Formula & Symmetry & Functional & Remark & Result \\
\hline
Tl4CrI6 & P4/mnc & HSE06 hybrid DFT & - & theoretical smallest direct band-gap energy Eg,dir 2.04 eV; theoretical band-gap energy (incl. SOC) 1.95 eV \\
Rb₃Tm₂BiS₆ & C2/m & HSE06 hybrid DFT & 4f levels left out & theoretical smallest direct band-gap energy Eg,dir 3.90 eV \\
Al2MoF9 & P-3m1 & HSE06 hybrid DFT & - & theoretical smallest direct band-gap energy Eg,dir 4.66 eV \\
CsBiO₂ & C2/c & HSE06 hybrid DFT & - & theoretical smallest direct band-gap energy Eg,dir 3.40 eV; theoretical band-gap energy (incl. SOC) 3.32 eV; theoretical spin-orbit-corrected direct band-gap energy 3.33 eV \\
LiICl4 & P21/c & HSE06 hybrid DFT & - & theoretical smallest direct band-gap energy Eg,dir 3.29 eV; theoretical band-gap energy (incl. SOC) 3.14 eV; theoretical spin-orbit-corrected direct band-gap energy 3.27 eV \\
Rb₂UTa₃O₁₂ & R-3m & HSE06 hybrid DFT & - & theoretical smallest direct band-gap energy Eg,dir 0.38 eV \\
Cs₂CaV₂O₇ & P2₁/c & r2SCAN meta-GGA & - & theoretical smallest direct band-gap energy Eg,dir 3.86 eV \\
CrO(AsO4) & P21/c & r2SCAN+U+rVV10 & - & theoretical smallest direct band-gap energy Eg,dir 1.53 eV \\